First-principles data

## LiInMo3O8 (P3m1), In on Mo's site, in the growth that favours it most
r2SCAN with HSE06 band edges results
remark: further charges may be stable
formation energy for E<sub>F</sub> in the middle of the band gap: 2.44 eV

## TiMg<sub>3</sub>SrN<sub>4</sub> (I4<sub>1</sub>/a, tetragonal), Mg-site vacancy, 16f site at (0.02, 0.41, 0.56)
r2SCAN with HSE06 band edges results
charge-state transition level (1−/2−) referenced to the VBM: 1.08 eV
charge-state transition level (1−/2−) under the CBM: 2.51 eV

## MgCdTe2 (I-42d), neutral Cd vacancy, Cd-rich
r2SCAN+rVV10 results
formation enthalpy: 3.4 eV

## CaSc2O4 (Fd-3m), self-trapped electron
r²SCAN results
depth of the level below the bottom of the conduction band: 0.66 eV
distortion energy E<sub>dist</sub>: 0.66 eV

## BaNaP<sub>3</sub>O<sub>9</sub> (P2<sub>1</sub>2<sub>1</sub>2<sub>1</sub>, orthorhombic), substitutional Cl impurity at the O site, site 4a: 0.01 0.06 0.93
r2SCAN with HSE06 band edges results
charge-state transition level (1+/1−) referenced to the VBM: 4.58 eV
charge-state transition level (1+/1−) under the CBM: 2.88 eV

## CoY (R-3m, rhombohedral)
r2SCAN+rVV10 results
theoretical monolayer band gap: 0.00 eV

## GaP0.745As0.255 (F-43m), random alloy
r²SCAN results
volume per atom: 21 Å³/atom

## Heusler Ni2MnSb (Fm-3m), (100) surface, ending in 2 Ni over MnSb
r²SCAN results
work function: 4.5 eV

## Bi2MgO6 (P42/mnm), interstitial H, in equilibrium with the phases into which the crystal would decompose
r2SCAN with HSE06 band edges results
remark: Its formation energy is below zero at every Fermi level, so either the crystal takes up this defect in bulk, or a competing phase that would limit it isn't listed
formation energy for E<sub>F</sub> in the middle of the band gap: -0.81 eV

## θ-aluminum oxide, interstitial Sb (Sb<sub>i</sub>) diffusion, q = -1
r²SCAN results
E<sub>m</sub> along [0 1 0]: 0.31 eV

## Ga0.65In0.35TaO4 (P2/c), random alloy
r²SCAN results
mean nearest-neighbour Ga–O distance: 2.01 Å
mean nearest-neighbour In–O distance: 2.14 Å

## SnPdY(11-21) slab (P-62m, hexagonal), terminated by PdSn over Y
r²SCAN results
work function: 4.2 eV